Computed values

With DFT-LDA, we obtain for V2PdAg (space group P4/mmm) a formation energy of 0.09 eV/atom.